With ωB97M-V//ωB97X-D3(BJ), we obtain for the gas-phase dissociative electron attachment e⁻ + CoCl2(NCMe) → CoCl2⁻ + MeCN (NCMe: acetonitrile) (remark: not checked against measurements) a thermochemical threshold energy at 0 K of -1.68 eV. Calculations on the reaction Ga-O + H2O → Ga-OH + H-O of one molecule with one Ga-O bond in Ga<sub>2</sub>O<sub>3</sub> in non-crystalline form (single typical site: bond length 1.84 Å, Ga under attack with 4 O neighbors, departing O with 3 Ga neighbors and angles to the bond of 114° and 114°) with r²SCAN+rVV10 (remark: a learned potential made the glass; other bonds change too) yield a zero-point correction to the energy of the molecule beside the bond before it reacts (relative to the free gas and the empty glass) of 0.14 eV. Calculations on an isolated pair of neutral Br and Au atoms (lowest electronic state found, head-on collision, by centre-of-mass energy) with scalar-relativistic MP2 (remark: not checked against measurements) yield a distance of closest approach (at 1 eV) of 1.841 Å, a distance of closest approach (at 3 eV) of 1.767 Å, a distance of closest approach (at 10 eV) of 1.619 Å, a distance of closest approach (at 30 eV) of 1.422 Å, a distance of closest approach (at 100 eV) of 1.171 Å and a distance of closest approach (at 300 eV) of 0.942 Å. With r²SCAN+rVV10, we obtain for a 2-atom Au cluster on graphene (lowest heaped or upright form) a shortest Au-Au distance within the cluster of 2.47 Å, a shortest distance to a surface C atom of 2.35 Å, a net Bader charge on the cluster of -0.07 e, a net Hirshfeld spin moment on the cluster of 0.0 μB and an adhesion energy against the free cluster frozen in this shape (positive if bound) of 0.97 eV. Calculations on Ce-substituted perovskite SrTiO<sub>3</sub> (1 Ce on Ti sites per 8 formula units) (stress-free, space group R3) with r²SCAN+rVV10 (remark: not checked against measurements) yield a mean bond length of Sr of 2.697 Å, a shortest bond of Sr of 2.502 Å, an effective coordination number of Sr of 9.7, a largest displacement of Sr from its ideal site of 0.22 Å, a mean bond length of Ti of 1.937 Å and a shortest bond of Ti of 1.847 Å. With r²SCAN + SOC, we obtain for ZrBe5 (P6/mmm) (r2SCAN structure) a mean Fermi velocity of 5.10 ×10⁵ m/s. With transition-state theory on r²SCAN+rVV10, we obtain for the reaction BH2* → BH* + H* (decomposition of an adsorbed fragment; the group's H moves to a surface C atom that is two bonds from its site) at two neighbouring atoms of a step's edge (C-BH2 and bare C) on otherwise H-passivated 4H-SiC(0001) surface with bilayer-high steps (periodic surface cell, 2.62 nm²) (remark: this method missed its lab check on barriers) a log10 of the rate constant of crossing the barrier in s⁻¹ (1100 °C) of 9.9, a log10 of the rate constant of crossing the barrier in s⁻¹ (1350 °C) of 10.4 and a log10 of the rate constant of crossing the barrier in s⁻¹ (1600 °C) of 10.7. With DFT-r2SCAN, we obtain for a Zn atom (neighbours O at 1.91, 1.92 and 2.02 Å; H at 1.74 Å; nearest metal In at 3.12 Å; 1.74 Å from the defect) at an O vacancy holding one H (charge -1; as H on metal; the missing O was bonded to 3 In and 1 Zn; nearest metals Zn at 1.8 Å, In at 1.8 Å, In at 2.2 Å, Zn at 2.9 Å and In at 3.2 Å) in amorphous In-Zn oxide (In:Zn = 2:1) (remark: not checked against measurements; a learned potential made the glass; it may ionize in a larger cell; metals trap two of the electrons, and in HSE06 such forms are almost never as stable as charge +1; without the cell's charged background, about 0.2 eV higher per unit of positive charge; with the core hole its sign may differ) an initial-state Zn 1s binding-energy shift (relative to its element's mean in the defect-free film) of 0.54 eV and an initial-state Zn 1s binding-energy shift (relative to the same atom without the defect) of 0.46 eV. Calculations on one Sc atom on free-standing pristine monolayer 1T-TiS2 (at the transition state for passing through) with r²SCAN+rVV10 yield a distance from the sheet's mid-plane of 0.00 Å, a Bader charge of Sc of 1.62 e, a shortest Sc-S distance of 2.47 Å, a shortest Sc-Ti distance of 2.62 Å and a deformation energy of the sheet of 4.56 eV. With rev-vdW-DF2//r²SCAN+rVV10, we obtain for the reaction O-Hf(NEtMe)3* → O-Hf(NEtMe)(NMeCHMe)* + HNEtMe (hydrogen transfer between ligands; following O-H* + Hf(NEtMe)4 → O-Hf(NEtMe)3* + HNEtMe; the grafted Hf is bonded to one O and one OH of the surface) on low-cristobalite SiO<sub>2</sub>(101) with 4.9 single silanol groups per square nanometre (periodic surface cell, 1.63 nm²) (remark: not checked against measurements) an activation barrier of 1.38 eV. Calculations on the aqueous conversion of [Ag(SO4)(H2O)3]⁻ (distorted tetrahedral, singlet, ligand bound by 1 sulfuryl O) to [Ag(SO4)(H2O)2]⁻ (T-shaped, singlet, ligand bound by 1 sulfuryl O) (balanced by liquid water; ligand, in any protonation state: sulfate) with r²SCAN-D4/SMD//B3LYP-D4 with no outer waters (remark: not checked against measurements; a structure keeps a stray imaginary mode) yield a standard Gibbs energy change at 25 °C of 0.7 kJ/mol. Calculations on gaseous Al(CF3) (name: (trifluoromethyl)aluminium) with r²SCAN-D4//ωB97X-D3(BJ) (remark: this method's mean absolute error is over its lab check's limit) yield a vertical ionization energy of 8.68 eV. Calculations on the band of the scissor of CH2 bonded to C and N (mixed with the antisymmetric deformation of CH3 bonded to C; antisymmetric deformation of CH3 bonded to N; 2 modes per cell) at the reacting site after the step Hf(NEtMe)4 → Hf(NEtMe)3* + NEtMe* on clean Si(100)-p(2×2) with buckled dimers (supercell cross-section 1.2 nm²) with r²SCAN+rVV10 (remark: the product may have lower forms) yield a share of the named motion in the band of 52 %. With B2GP-PLYP-D3(BJ)//ωB97X-D3(BJ), we obtain for gaseous Ta(OH)2 (name: dihydroxotantalum) (remark: not checked against measurements; a ground state's spin is unsure; spin-contaminated) a vertical ionization energy of 7.09 eV, an adiabatic ionization energy of 6.93 eV, a vertical electron affinity of 0.24 eV and an adiabatic electron affinity of 0.38 eV. Calculations on an interstitial tantalum atom in B3 AlP (under the most favourable growth conditions for the dopant, Δμ_Ta = -0.79 eV relative to the elemental phase) with r²SCAN with HSE06 band edges (remark: a lower state may be missing; an unsure finite-size correction; not checked against measurements) yield a formation energy with Fermi level at valence band top (charge +5) of 2.13 eV and a formation energy with Fermi level at valence band top (charge +3) of 1.67 eV. Calculations on an O atom (bonded to 2 In and 2 Ga; 3.88 Å from the defect) at interstitial H (charge -1; as a hydroxyl; nearest metals In at 2.8 Å, In at 2.8 Å, In at 2.9 Å, In at 3.0 Å and In at 3.1 Å) in In-Ga-Zn oxide (amorphous, 2:1:1 metal atomic ratio) with DFT-r2SCAN (remark: such values missed their lab check; a learned potential made the glass; it may ionize in a larger cell; metals trap two of the electrons, and in HSE06 such forms are almost never as stable as charge +1; includes a lasting rearrangement of the glass) yield a quadrupole coupling C_Q of ¹⁷O of -3.54 MHz and a field-gradient asymmetry η of 0.13.